1. AlB₂N₃ in #186, P = 4 GPa: DFT (PBEsol) volume 7 Å³ per atom
2. Sn₈AuAgIr₂ in #139: DFT (PBEsol) volume 23 Å³ per atom